Formula  Symmetry  Functional  ΔH_f [eV/atom]
Hf3S5Te  P31m  LDA  -1.54